Computed values

According to r2SCAN+rVV10, W$_3$Ru (space group Fm-3m) (at the lattice parameters of Nb$_3$Ru) has a density of electronic states g(E) within roughly 0.2 eV on either side of the Fermi level of 1.116 states/eV per atom and a ⟨v$_F$⟩ of 3.889 10⁵ m/s.

At the r²SCAN level, TaS$_4$ (space group P4/mcc) shows a density of electronic states g(E) within roughly 0.2 eV on either side of the Fermi level of 0.222 states/eV per atom, a G$_{Hill}$ of 58.43 GPa, a Young's modulus (Voigt–Reuss–Hill average) of 140.4 GPa, an elastic stiffness constant C$_{11}$ of 180.9 GPa, an elastic stiffness constant C$_{12}$ of 39.83 GPa and an elastic stiffness constant C$_{13}$ of 18.77 GPa.

According to GGA-PBEsol, SrSnZnSb2 (space group Cmc21) has a density of electronic states g(E) within roughly 0.2 eV on either side of the Fermi level of 0.196 states/eV per atom.

According to LDA (VWN), Ti3Mo2 (space group R-3m) (-1% biaxial strain in the (0001) plane) has a density of electronic states g(E) within roughly 0.2 eV on either side of the Fermi level of 1.311 states/eV per atom.

According to HSE, Fe$_2$PtPd (space group P4/mmm) has a density of electronic states g(E) within roughly 0.2 eV on either side of the Fermi level of 0.393 states/eV per atom, a spin polarisation in the vicinity of the Fermi level of -58.99 %, a G$_{Hill}$ of 72.52 GPa, a Young's modulus (Voigt–Reuss–Hill average) of 189.8 GPa, an elastic stiffness constant C$_{11}$ of 221.2 GPa and an elastic stiffness constant C$_{12}$ of 136.1 GPa.

At the GGA-PBEsol level, IrPd3Cu4 (space group P4/mmm) (on the lattice of IrPd3Zn4) shows a density of electronic states g(E) within roughly 0.2 eV on either side of the Fermi level of 1.260 states/eV per atom.

At the vdW-DF2 level, ZrTiGe (space group I4/mmm) shows a density of electronic states g(E) within roughly 0.2 eV on either side of the Fermi level of 0.989 states/eV per atom.

According to r2SCAN+rVV10, VWS4 (space group Amm2) has a density of electronic states g(E) within roughly 0.2 eV on either side of the Fermi level of 0.169 states/eV per atom, a spin polarisation in the vicinity of the Fermi level of -69.51 % and a highest spin magnetic moment among all atomic sites of 0.990 μ_B.

According to HSE, D022-MgAl$_3$ (space group I4/mmm) has a density of electronic states g(E) within roughly 0.2 eV on either side of the Fermi level of 0.323 states/eV per atom and a ⟨v$_F$⟩ of 13.79 10⁵ m/s.

According to DFT-LDA, Ag$_2$Ga$_2$SSe$_3$ (space group R3m) has a density of electronic states g(E) within roughly 0.2 eV on either side of the Fermi level of 0.598 states/eV per atom.

At the revTPSS level, In$_2$Au$_2$Pd (space group P-3m1) shows a density of electronic states g(E) within roughly 0.2 eV on either side of the Fermi level of 0.372 states/eV per atom.

According to AM05, Ti$_2$SiC (space group P4/mmm) (+0.5% [100] uniaxial strain) has a density of electronic states g(E) within roughly 0.2 eV on either side of the Fermi level of 0.221 states/eV per atom and a ⟨v$_F$⟩ of 3.277 10⁵ m/s.

At the AM05+SOC level, Ni3In (space group P63/mmc) shows a density of electronic states g(E) within roughly 0.2 eV on either side of the Fermi level of 1.145 states/eV per atom, a highest spin magnetic moment among all atomic sites of 0.182 μ_B and a highest atom-resolved orbital moment m$_L$ in absolute value of 0.014 μ_B.

According to GGA-PBEsol, In$_2$Ga$_3$P$_3$Bi$_2$ (space group R3m) (at the lattice parameters of In$_2$Ga$_3$As$_3$Bi$_2$) has a density of electronic states g(E) within roughly 0.2 eV on either side of the Fermi level of 0.153 states/eV per atom.

At the r²SCAN level, Nb$_3$TiC$_2$N$_2$ (space group Pmm2) (at the lattice parameters of Nb$_3$VC$_2$N$_2$) shows a density of electronic states g(E) within roughly 0.2 eV on either side of the Fermi level of 0.345 states/eV per atom.

According to DFT-LDA, HfAgZn (space group P-6m2) has a density of electronic states g(E) within roughly 0.2 eV on either side of the Fermi level of 0.500 states/eV per atom and a ⟨v$_F$⟩ of 5.103 10⁵ m/s.